Calculated properties

| formula | space group | system | theory | remark | E_surf [J/m^2] | experimental value |
|---|---|---|---|---|---|---|
| iron diantimonide | Pnnm, no. 58 | (001) surface plane, 8.3 Å film | PET-OMat-S (machine-learned potential) | - | 0.93 | - |
| CsLuS2 | R-3m, no. 166 | (11-20) surface plane, 4.0 Å film | DFT-PBEsol | doubtful: it includes the strain energy of another functional's geometry | 0.43 | - |
| thorium | Fm-3m, no. 225 | (110) surface plane, 7.0 Å film | DFT-r2SCAN | - | 1.30 | - |
| PtPdGeSi | Pmn21 | (100) surface, 7.1 Å film | optB88-vdW | doubtful: it includes the strain energy of another functional's geometry | 1.51 | - |
| ZnSiSe3 | R3c | (11-20) surface, 12.9 Å film | DFT-PBE | doubtful: the cells may differ in a second way, such as a distortion that only some of them made, so their differences needn't come from the stated change | -0.67 | - |
| Al2PSb | P3m1, no. 156 | (11-20) surface plane, 8.2 Å film | DFT-PBEsol | - | 0.54 | - |
| bcc molybdenum | - | (110) surface plane, 4.5 Å film | PET-MAD-S 1.6 (machine-learned potential) | - | 2.83 | Mo (Im-3m): mean surface energy 1.96 J/m² (solid at melting point) |
| rock salt lithium iodide | - | (001) surface plane, 14.8 Å film | DFT-PBEsol | - | 0.12 | - |
| Cd4ZnS2Se3 | Imm2, no. 44 | (100) surface plane, 4.2 Å film | optB88-vdW | doubtful: it includes the strain energy of another functional's geometry | 0.41 | - |
| ZrTi7N4 | Amm2, no. 38 | (010) surface plane, 7.0 Å film | revPBE | doubtful: it includes the strain energy of another functional's geometry | 2.29 | - |
| Ga3AlP2As2 | Cm, no. 8 | (010) surface plane, 7.9 Å film | PET-OMat-S+D3(BJ) (machine-learned potential) | - | 0.94 | - |
| Na2MnN2 | P-3m1 | (11-20) surface, 7.4 Å film | PET-OMat-S (machine-learned potential) | - | -0.13 | - |